Computed values

Compound & Symmetry & Case & Functional & Remark & Result \\
\hline
4H-SiC & - & C$_\text{i}$ defect, spin state with total moment 0 μB for defect charge +2 and 1 μB for defect charge +1 & DFT-HSE06 & such barriers missed their lab check, and real ones can be far lower & Marcus capture barrier (electron capture at charge +2) 1.20 eV; classical capture barrier from the configuration-coordinate curves (hole capture at charge +1) 0.11 eV; Marcus capture barrier (hole capture at charge +1) 0.10 eV \\
β-Si$_{3}$N$_{4}$ & No. 176 & Bi$_\text{Si}$ defect, spin-polarized, total moment 1 μB at charge state 0 and 0 μB at charge state -1, not the lowest-energy structure but a metastable one at charge state -1 & HISS & one charge is never the lowest (negative U); such barriers missed their lab check, and real ones can be far lower & Marcus capture barrier (electron capture at charge 0) 1.46 eV; classical capture barrier from the configuration-coordinate curves (hole capture at charge -1) 2.20 eV; Marcus capture barrier (hole capture at charge -1) 1.49 eV \\
monoclinic HfO2 & P21/c & interstitial N, net spin 1 μB at charge +2 and 0 μB at charge +1 & DD-r2SCAN & the host also self-traps holes; such barriers missed their lab check, and real ones can be far lower & Marcus capture barrier (hole capture at charge +1) 0.03 eV \\
diamond cubic Si & - & Te$_\text{Si}$ defect, spin state with total moment 0 μB for defect charge +2 and 1 μB for defect charge +1 & DD-r2SCAN & such barriers missed their lab check, and real ones can be far lower & Marcus capture barrier (electron capture at charge +2) 1.70 eV \\
low quartz (SiO$_{2}$) & - & V$_\text{Si}$ defect, spin-polarized, total moment 1 μB at charge state -1 and 0 μB at charge state -2, not the lowest-energy structure but a metastable one at charge state -2 & DD-r2SCAN & one charge is never the lowest (negative U); one vibration describes it poorly; such barriers missed their lab check, and real ones can be far lower & Marcus capture barrier (electron capture at charge -1) 1.31 eV \\
wurtzite GaN & No. 186 & Mo$_\text{Ga}$ defect, spin state with total moment 0 μB for defect charge +3 and 1 μB for defect charge +2 & DD-r2SCAN & such barriers missed their lab check, and real ones can be far lower & Marcus capture barrier (electron capture at charge +3) 1.61 eV; classical capture barrier from the configuration-coordinate curves (hole capture at charge +2) 0.06 eV; Marcus capture barrier (hole capture at charge +2) 0.05 eV \\